Computed values

Calculations on SnAlMo10 (C2/m, #12) with PBEsol yield an enthalpy of formation of 0.07 eV per atom.